DFT results

[LAK on r2SCAN geometries] low-density amorphous InGaZnO4 (5.24 g/cm³), O atom (bonded to 2 In and 2 Zn; to 2 In and 1 Zn without the defect; 3.39 Å from the defect) at interstitial H (charge -1; as a hydroxyl; nearest metals In at 2.6 Å, In at 2.6 Å, Ga at 2.7 Å, Ga at 2.8 Å and In at 2.8 Å) (remark: such values missed their lab check; a learned potential made the glass; metals trap two of the electrons, and in HSE06 such forms are almost never as stable as charge +1): quadrupole coupling C_Q of ¹⁷O = 4.21 MHz